CAM-B3LYP gives neutral V_O (site 3 of 5) in AgBiW2O8 (#12) (supercell size: 24 atoms) a calculated widest band gap in the vicinity of the Fermi level of 4.638 eV and a calculated energy of the lowest unoccupied state relative to the highest occupied state of 4.638 eV.
r2SCAN+SOC gives a neutral Te vacancy in Y3AsTe2 (P-3m1) (54-atom cell, from the pure elements) (remark: doubtful: it includes the strain energy of another functional's geometry) a formation energy E_f of 3.72 eV.
HSE06 gives IrAsTe(001) surface (#14) (slab thickness = 6.2 Å) a vacuum work function of 4.80 eV.
DD-r2SCANH gives Al8N7P (Cm) a calculated widest band gap in the vicinity of the Fermi level of 2.131 eV and a calculated energy of the lowest unoccupied state relative to the highest occupied state of 2.131 eV.
HSE06 predicts that the (110) surface of MgPb4S4Se (C2/m) (11.6 Å film) has a calculated Eg^dir of 1.948 eV.
HSEsol gives In2B2As3Sb(010) surface (#8) (slab thickness = 9.3 Å) (remark: doubtful: this k-mesh is coarse for a metal) an ionization energy of 4.94 eV.
PBEsol predicts that Ba2Rh2Zn (R-3m) has a volume per atom of 31.8 Å³/atom.
r2SCAN gives Ir2CoAl(11-20) surface (#156) (slab thickness = 5.4 Å) (remark: doubtful) a surface energy γ of 2.46 J m-2.
SevenNet-l3i5 (machine-learned potential) gives S_N in Ti4ZnInN2 (#187) (1 in every 8 substituted) a substitution energy E_sub of 1.23 eV.
PBEsol+DMFT predicts that Hf5MnSb2 (C2/c) has a long-time d-shell moment in the paramagnet (maximum over sites) of 0.764 μ_B and a largest instantaneous d-electron local moment of 2.126 μ_B.
r2SCAN predicts that Ag_Ni in NiAl2O4 (#141) (1 in every 4 substituted) (remark: doubtful: it includes the strain energy of another functional's geometry) has a substitution energy E_sub of 1.78 eV.
HSE06 gives Cs2CaCdI6(10-10) surface (#164) (slab thickness = 21.4 Å) a calculated band-gap energy of 3.50 eV.